Computed values

| compound | symmetry | case | theory | remark | result |
|---|---|---|---|---|---|
| GaTe | - | nanosheet | GGA-PBE | - | mean in-plane Young's modulus of the sheet 52.83 N/m |
| rhombohedral FeBiO<sub>3</sub> | R3c | (0001)-plane biaxial strain: +2.25% | GGA-PBEsol | doubtful | mean electron effective mass 4.08 m_e |
| AlScLa<sub>2</sub>O<sub>6</sub> | P4/mbm | - | SevenNet-l3i5 (machine-learned potential) | - | highest zone-centre vibration of the computed cell 722.5 cm⁻¹; energy relative to the I4/m order 9.037 meV/atom |
| Al<sub>4</sub>Sb<sub>3</sub>Bi | P-4m2 | - | SevenNet-0+D3(BJ) (machine-learned potential) | - | lowest optical phonon at the zone centre (negative if imaginary) 45.23 cm⁻¹ |